Computed values

bismuth sesquioxide [P-42_1c, No. 114], negative charge carriers (e⁻) | HSE06 + spin-orbit coupling | peak relaxation-time-normalized power factor at room temperature: 2.4 ×10¹⁰ W/(m K² s) | peak relaxation-time-normalized power factor at 600 K: 6.7 ×10¹⁰ W/(m K² s) | peak relaxation-time-normalized power factor at 900 K: 12 ×10¹⁰ W/(m K² s)